Calculated properties

the reaction SiH3N(CH3)2* → N(CH3)2* + SiH3* on Si-terminated tetragonal MoSi2(112) precovered with 2.4 (CH3)3CN per nm², 1.65 nm² cell by RPBE//rev-vdW-DF2 (remark: DFT didn't follow the whole path) → transition-state energy referenced to the vapor-phase reactant 2.47 eV
m-HfO2(001) on a-SiO2, Hf atom (bonded to 6 O at 2.03 to 2.24 Å and 1 Si at 3.08 Å; 2.1 Å from the defect's centre; 1.0 Å into the monoclinic HfO2 from the interface) at an O vacancy (charge 0; 0.6 Å into the amorphous SiO2 from the interface) in a stack by r2SCAN ΔSCF on HSE06 geometries (remark: atoms' shifts narrowly missed their lab check; one small model of the interface; the frozen core made Hf's shifts 21% too large in test molecules) → E_B(Hf 4f, with defect) − E_B(Hf 4f, same atom without defect) -0.05 eV
thermal ALD of Mo5Si3 on Si-terminated Mo5Si3(110) from MoI4, then SiH3CH3, doses: 10 Pa for 2 s then 100 Pa for 10 s, with 5 s purges by a mean-field microkinetic model on rev-vdW-DF2 (worse than guessing on published processes) (remark: this model missed its lab check; growth from the precursor alone may be false; saturation is unsure, as dense layers rebuild the surface; no growth of Mo5Si3, with solid C favoured; that may be false, as this functional puts deposition too far uphill) → net Mo growth per cycle at 100 °C 0.00 atoms/nm², net Si growth per cycle at 100 °C 0.00 atoms/nm², net Mo growth per cycle at 200 °C 0.00 atoms/nm², net Si growth per cycle at 200 °C 0.022 atoms/nm², net Mo growth per cycle at 300 °C 0.00 atoms/nm², net Si growth per cycle at 300 °C 0.0080 atoms/nm²
zinc blende ZnS with Cd on 4.17% of the cation sites, stress-free, one quasi-random Zn46Cd2S48 cell by DFT-r2SCAN (remark: the same calculation in HSE06 missed its lab check) → theoretical energy gap (counting any defect levels) 2.63 eV
amorphous InGaZnO4 (a-InGaZnO4), O atom (bonded to 1 Ga and 2 Zn; 2.70 Å from the defect) at interstitial H (charge +1; as a hydroxyl; nearest metals Ga at 2.6 Å, In at 2.7 Å, In at 2.7 Å, Ga at 3.0 Å and Zn at 3.4 Å) by HSE06 on r2SCAN geometries (remark: such values missed their lab check; a learned potential made the glass; includes a lasting rearrangement of the glass) → NQCC C_Q for ¹⁷O 6.39 MHz
bare monoclinic HfO2(-111), O atom (bonded to C, and to Hf of the surface; O-C 1.27 Å, O-surface Hf 2.20 Å) of intact adsorbed dicobalt hexacarbonyl tert-butylacetylene, coverage 0.76 per nm² by r2SCAN ΔSCF on r2SCAN+rVV10 geometries (remark: its lab check passed, but had no case like this; at best metastable, as a reacted form is lower) → O 1s binding energy (referenced to the vacuum level of the adsorbate-free surface, calibrated to one measured line) 536.47 eV, O 1s binding energy shift relative to the substrate peak 0.99 eV, O 1s XPS shift due to initial-state effects, measured from the substrate's own peak 0.44 eV, final-state contribution to the O 1s core-level shift relative to the substrate peak 0.55 eV
layered hexagonal (held flat) ZnO with Na on 4.17% of the cation sites and Ga on 4.17% of the cation sites, stress-free, one quasi-random Zn44Na2Ga2O48 cell by DFT (LDA) (remark: not checked against measurements) → lattice constant a 3.384 angstrom, unit-cell edge c 4.407 angstrom
triclinic ordered GeSe0.75S0.25 (No. 2), H-for-S substitution, an ordered alloy by r2SCAN+rVV10 with HSE06 band edges (remark: this method missed its lab check on levels) → E_ZPL (electron capture, initial charge 0) 0.81 eV, lattice relaxation energy for electron capture by the 0 charge state 0.30 eV, mean phonon energy of the q → q − 1 electron-capture transition with q = 0 18 meV, lower bound on the HR factor for electron capture at charge 0 16.7, classical barrier for electron capture by multiphonon emission at a center of charge 0 0.21 eV, PL FWHM (300 K, electron capture, initial charge 0) 0.30 eV
sinoite (disilicon dinitride oxide), Ni-for-Si substitution, charge -1, spin 3/2, about C1 symmetry, nucleus: O with 2 Si at 1.62 to 1.63 Å, 4.33 Å from the atom with the most spin by r2SCAN on HSE06 geometries → electric quadrupole interaction constant eQV_zz/h of O-17 -4.91 MHz, spin density integrated over the atom's Voronoi cell 0.009 electrons
amorphous Ga-Zn-O with Ga:Zn = 1:5, O atom (bonded to 4 Zn at 1.87 to 2.27 Å), defect-free, quenched sample 6 by LAK on r2SCAN geometries (remark: such values missed their lab check; a learned potential made the glass) → NQCC C_Q for ¹⁷O -2.93 MHz
unsupported 6-cation-layer ZrO2 (101) slab cleaved from the tetragonal P42/nmc phase, indexed on a 3.6 × 3.6 × 5.2 Å cell, 1×2 cell, bare, doped with 2 La for Zr and 1 O vacancy per 91 Å² cell, dopants in the second cation layer by one-shot HSE06 on r2SCAN+rVV10 orbitals and geometries (remark: the same calculation in r2SCAN+rVV10 missed its lab check; the doped film is only metastable with the dopants in the middle) → energy of segregation from the slab's innermost layers (negative when energetically favourable) -0.720 eV per La
clean (110) surface of tungsten, surface W atom (bonded to 10 W, and to N of the adsorbate; 0.1 Å above the adsorbate-free surface's top heavy atom) beside intact adsorbed NEt3, coverage 0.88 per nm² by r2SCAN on r2SCAN+rVV10 geometries → ground-state q_Bader(W) 0.19 e, Bader charge of W with the core hole (hole charge included) -0.39 e
polar orthorhombic (Pca21) Hf0.5Zr0.5O2 with Ca on 6.25% of the cation sites and compensating vacancies on 3.12% of the O sites, (111) film at +2% biaxial strain, one quasi-random Hf15Zr15Ca2O62 cell, lowest unconstrained path found for polarization reversal in 32 formula units by r2SCAN+rVV10 (remark: not checked against measurements) → energy barrier for polarization reversal 28.0 meV per formula unit
4H-carborundum (No. 186), complex formed by a F-for-C substitution and a vanadium-for-Si substitution, 4H polytype, charge +2, spin 1, on the hexagonal site of C and the quasi-cubic site of Si, about C1 symmetry, nucleus: C with 3 Si at 1.86 to 1.87 Å and 1 V at 2.03 Å, 2.03 Å from the atom with the most spin by DFT-HSE06 → isotropic ¹³C hyperfine coupling constant -15.2 MHz, dipolar part of the ¹³C hyperfine interaction, (A∥ − A_iso)/2 -0.45 MHz, spin density integrated over the atom's Voronoi cell -0.012 electrons, l = 0 projected spin population in the atom's PAW sphere -0.005 electrons, l = 1 component of the spin population in the atom's PAW sphere -0.023 electrons
pseudomorphic Al0.25Ga0.75N on GaN(0001), N atom (bonded to 4 Ga at 1.98 to 2.15 Å and 1 Al at 2.21 Å; 4.9 Å from the defect's centre; 1.4 Å into the GaN from the interface at the Ga face (0001) of GaN) at an N vacancy (charge +3; 3.5 Å into the Al0.25Ga0.75N from the interface at the Ga face (0001) of GaN) in a stack by r2SCAN ΔSCF on HSE06 geometries (remark: atoms' shifts narrowly missed their lab check; one small model of the interface; the alloy is an ordered stand-in) → E_B(N 1s, with defect) − E_B(N 1s, same atom without defect) 1.17 eV
elemental silicon (Si), complex formed by a S substitutional and a Se substitutional, charge +1, spin 1/2, about C3v symmetry, nucleus: S with 3 Si at 2.29 Å, part of the defect, 2.29 Å from the atom with the most spin by DD-PBE0 on HSE06 geometries (remark: probably depends on the cell's size; sensitive to the k-mesh) → ³³S nuclear quadrupole coupling constant 29.6 MHz, spin density integrated over the atom's Voronoi cell 0.022 electrons